Calculated properties

Task: estimate the r2SCAN molecular dynamics result for the recoil ejection of SiF(NH2) from the surface of rearranged form of amorphous Si3N4 with NH2 and NH, then modified (added HF: 3.4 per nm²) (kick along the outward normal to the group SiF(NH2) as a whole, which has 2 Si-N bonds to the surface and whose Si lies 2.02 Å below the highest atom, 1.16 nm² cell at 0 K, one trajectory after a recoil of 14.58 eV) (remark: a learned potential made the glass).
Answer: outward normal displacement Δz of SiF(NH₂) at 8.08 fs 0.520 Å, outward normal displacement Δz of SiF(NH₂) at 16.67 fs 1.00 Å, outward normal displacement Δz of SiF(NH₂) at 29.27 fs 1.54 Å, outward normal displacement Δz of SiF(NH₂) at 47.19 fs 2.00 Å, outward normal displacement Δz of SiF(NH₂) at 81.17 fs 2.52 Å and outward normal displacement Δz of SiF(NH₂) at 119.64 fs 3.02 Å